DFT results

According to r2SCAN meta-GGA, Ag2Au3Zn3 (Immm) has a bulk resistivity times mean free path along the axis where the product is largest of 10.3 ×10⁻¹⁶ Ω m².

According to r2SCAN meta-GGA, CaAuInAl (C2/m) has a reflectance at 450 nm of 62 %, a reflectance at 550 nm of 55 %, a reflectance at 633 nm of 55 % and a reflectance at 650 nm of 55 %.

At the r2SCAN meta-GGA level, YNi3Sn2 (P-62m) shows a bulk resistivity times mean free path along the axis where the product is largest of 38.4 ×10⁻¹⁶ Ω m².

At the r2SCAN meta-GGA level, Sr2Pd6As5 (I4/mmm) shows a cell volume per atom of 19.1 Å3/atom.

According to r2SCAN meta-GGA, BaMgAu4In2 (R-3m) has a nearest-neighbour Au–In distance of 2.79 Å, a nearest-neighbour Mg–Au distance of 2.81 Å and a nearest-neighbour Ba–Au distance of 3.42 Å.

At the r2SCAN meta-GGA level, Rh5GaAl4 (P4/mmm) shows an absorption cross section per unit volume of a small sphere in water from 400 to 700 nm of 17 μm²/μm³ and an absorption cross section per unit volume of a small sphere in water from 700 to 1350 nm of 7.5 μm²/μm³.

At the r²SCAN+SOC level, KPb2F5 (Cmcm) shows a valence-band spin-splitting energy of 0.00 meV, a valence-band spin-splitting constant of 0.00 eV Å, a conduction band spin-splitting energy of 0.00 meV and a spin-splitting parameter α of the conduction band of 0.00 eV Å.

According to r2SCAN meta-GGA, Sc4Ir2PtZn (R-3m) has an imaginary part of the dielectric constant due to interband transitions at 0.5 eV of 92, an imaginary part of the dielectric constant due to interband transitions at 0.75 eV of 72, an imaginary part of the dielectric constant due to interband transitions at 1 eV of 62, an imaginary part of the dielectric constant due to interband transitions at 1.25 eV of 25, an imaginary part of the dielectric constant due to interband transitions at 1.5 eV of 13 and an imaginary part of the dielectric constant due to interband transitions at 2 eV of 9.5.

At the r²SCAN+rVV10 level, Fr2NiPo2 (Immm) shows an E_f of -0.58 eV per atom.

At the r2SCAN meta-GGA level, NdZnTl (P63/mmc) shows a Re εr at 633 nm wavelength of 0.10 and an imaginary part of the dielectric function at 633 nm of 16.

At the r²SCAN shifted to the HSE06 gap level, AgScSeS (Cm) shows a refractive index at 589 nm in a direction 10° from the a axis of 3.14, a refractive index (589 nm, nearly ⊥ ab plane) of 3.31 and a refractive index at 589 nm for light polarized along b of 3.34.

According to r²SCAN+U, Li2FeScO4 (Imma) has a calculated minimum vertical gap between the valence and conduction bands of 2.13 eV.

At the r2SCAN meta-GGA level, ScHfFe4 (F-43m) shows a plasma energy ħω_p of 3.32 eV, a r.m.s. Fermi speed of 4.06 ×10⁵ m/s, a figure of merit ρ0λ of 20.8 ×10⁻¹⁶ Ω m² and a spin polarization of the current of 54 %.

At the r2SCAN meta-GGA level, Ca2PtAlO6 (P21/c) shows a Ca 3d projected DOS at the Fermi level (states/eV per Ca atom) of 0.049, a Pt 5d projected DOS at the Fermi level (states/eV per Pt atom) of 1.34, an Al 3p projected DOS at the Fermi level (states/eV per Al atom) of 0.010 and an O 2p projected DOS at the Fermi level (states/eV per O atom) of 0.46.

According to r2SCAN meta-GGA, Sc4Mo2Ge3C3 (C2/c) has a cell volume per atom of 15.0 Å3/atom.

According to r2SCAN meta-GGA, FeCuZn2 (R-3m) has an unscreened Drude plasma frequency ħω_p of 4.79 eV, a smallest principal Drude plasma energy ħω_p of 3.31 eV, a lowest plasmon excitation energy of 13.25 eV, a Q_LSP (−ε′/ε″) at 633 nm of 0.60, a solar absorptivity of the opaque material of 31 % and a visible light transmittance of a 10 nm film of 24 %.